Calculated properties

With DFT-r2SCAN, we obtain for a N–Zr defect pair (Nᵢ–Zr_Al) in aluminium nitride a metastable (0/−) CTL above the VBM of 4.62 eV and a metastable (−/2−) CTL above the VBM of 2.87 eV.

Calculations on a Na dopant on a Ca site in β-tricalcium dinitride with DFT-HSE06 yield a (0/−) CTL above the VBM of 0.46 eV and a (0/−) CTL below the CBM of 1.25 eV.

Experimentally, BiNbO4 (phase not stated) has a density of 7.297 g/cm³ (from XRD lattice parameters). With DFT-r2SCAN, we obtain for α-bismuth orthoniobate an energy above the convex hull of 0.0 meV per atom, a cohesion energy of 5.65 eV per atom, a crystal density of 7.24 g/cm³ and a ΔEf with SOC of -2.227 eV per atom.

Calculations on interstitial H in magnesium metastannate (R3c) (growth conditions giving the lowest defect formation energy) with r2SCAN with HSE06 band edges yield an E_form (EF at midgap) of 0.00 eV.

With DFT-HSE06, we obtain for a Sc–B defect pair (Sc_Ga–B_Ga) in gallium mononitride a pairing energy for EF at the VBM (positive if bound) of 0.46 eV, a pairing energy for EF at midgap (positive if bound) of 0.13 eV, a pairing energy for EF at the CBM (positive if bound) of 0.13 eV and a pairing energy for neutral defects (positive if bound) of 0.13 eV.

With DFT-HSE06, we obtain for the Te vacancy in zinc telluride (remark: v_Te can rearrange into a lower defect) a (2+/0) CTL above the VBM of 1.07 eV and a (2+/0) CTL below the CBM of 1.17 eV.

Calculations on interstitial Al in AlTaO4 (Pbcn) with r2SCAN with HSE06 band edges (remark: further charges may be stable) yield a luminescence band width at room temperature for capture of a hole by the defect with charge +2 of 0.70 eV.

With DFT-HSE06, we obtain for the (100) surface of Ca2ZrSi4O12 (P21/m) (ending in Ca over 4 O, 4 Si, 2 O, O, O, 4 O and Ca2Zr2, from the bulk band edges) an electron affinity χ of 2.59 eV.

Calculations on a random solid solution of Ni₀.₂₅Mn₀.₇₅TiO₃ (R3̄) with r2SCAN+U yield an average volume per atom of 10.7 Å³ per atom.

With DFT-HSE06, we obtain for a Sb dopant on a Si site in zinc-blende Si₀.₅Ge₀.₅ (compositionally ordered alloy) (remark: shallow levels aren't counted) an only stable defect charge of 1 e.

With r2SCAN+U, we obtain for B₂FeInO₆(011̄2) surface (R3̄) (terminated by half a plane of O, with half a plane of B₂O₂, half a plane of O and FeIn beneath) a displacement of surface oxygen atoms away from the middle of the slab of -1.82 angstrom.

With DFT-HSE06, we obtain for a S dopant on a N site in thorium nitride iodide (P4/nmm) a (+/0) CTL above the VBM of 3.67 eV and a (+/0) CTL below the CBM of 0.04 eV.

With PBE0, we obtain for N on O's site next to Y on Zr's site in ZrSiO4 (I41/amd) a (0/−) CTL above the VBM of 2.37 eV and a (−/2−) CTL above the VBM of 3.37 eV.

With DFT-r2SCAN, we obtain for the (110) surface of Ca2Sn3O8 (C2/m) (ending in O over O and Ca) an occupied surface-state energy relative to the VBM of 0.70 eV and a mean of the two principal surface stresses (tension positive) of 0.7 N/m.

With DFT-r2SCAN, we obtain for Cr₄Si₅Zr₂(010) surface (Ibam) (Si-terminated, with Cr beneath) a local moment on the chromium atoms nearest the surface of 2.70 Bohr magnetons.

Calculations on In on Hf's site next to Nb on Hf's site in monoclinic HfO2 (P21/c) with DFT-r2SCAN yield a pairing energy for In_Hf′ + Nb_Hf• → (In_Hf-Nb_Hf)× (positive if bound) of 0.31 eV, a pairing energy for In_Hf′ + Nb_Hf× → (In_Hf-Nb_Hf)′ (positive if bound) of 0.08 eV and a pairing energy for In_Hf′ + Nb_Hf′ → (In_Hf-Nb_Hf)′′ (positive if bound) of -0.20 eV.

Calculations on Al₂₀PrTi₂(111) surface (Fd3̄m) (terminated by 3 Al, with TiAl₃ beneath) with DFT-r2SCAN yield a workfunction of 4.38 eV.

Calculations on the B vacancy in triboron silicide (Imma) (8h position, fractional coordinates 0, 0.07, 0.73, optimal growth conditions for forming this defect) with r2SCAN with HSE06 band edges (remark: further charges may be stable) yield an E_form (EF at midgap) of 3.00 eV.

With DFT-r2SCAN, we obtain for a random solid solution of (In₀.₂₅Ga₀.₇₅)₂O₃ (R3̄c) an enthalpy of formation of -1.97 eV per atom.

Calculations on a Be–Be defect pair (Be_Ga–Be_Ga) in monoclinic gallium sesquioxide with DFT-r2SCAN (remark: the host may rearrange around Be_Ga–Be_Ga(+2)) yield a pairing energy for Be_Ga• + Be_Ga• → (Be_Ga-Be_Ga)•• (positive if bound) of -0.01 eV.

Calculations on Ca₄O₉Ru₂(001) surface (P2₁/c) (O-terminated, with O and O beneath) with DFT-r2SCAN yield a surface energy σ of 1.58 J/m².

With r2SCAN with HSE06 band edges, we obtain for In on Zn's site in AgZn2InS4 (I-42m) (in the growth that favours it most) an E_form at the VBM (q = +1) of -1.12 eV, an E_form at the VBM (q = 0) of 1.03 eV and an E_form at the VBM (q = -1) of 3.50 eV.

With DFT-HSE06, we obtain for langasite-type Ba₃O₁₄P₂TeZn₃(101̄0) surface (O-terminated, with Ba beneath, from the bulk band edges) an electron affinity χ of 1.57 eV.

With DFT-HSE06, we obtain for C₁₀H₁₂Br₁₀S₈(001) surface (P1̄) (H-terminated, with H and C beneath, from the bulk band edges) an electron affinity χ of 3.47 eV.